CH3CH2I adsorbed on Ru(0001) precovered with 2.9 tmm per nm², 1.02 nm² cell, tmm: trimethylenemethane | rev-vdW-DF2 | maximum C-H bond length within the adsorbate: 1.10 Å | internal C-C bond length of the adsorbate: 1.51 Å | adsorbate C–I bond length: 2.18 Å